Simulation summary

PbFCl-type ZrOS, uniaxial [110] strain of +3%
functional: MACE-MPA-0 (machine-learned potential)
energy relative to the unstrained cell: 6.898 meV/atom
uniaxial stress, positive in tension: 5.095 GPa

Al2GaLa2As in Imm2, +2.4% (001) biaxial strain
functional: PET-OMat-S (machine-learned potential)
energy relative to the unstrained cell: 8.850 meV/atom
mean in-plane stress, positive in tension: 2.427 GPa